Computed values

Crystal; Symmetry; System; Method; E_vac − E_F [eV]
CeCuSb₂; #129; (100) slab, top layer CeCuSb₂, then CeCuSb₂; DFT-r2SCAN; 3.97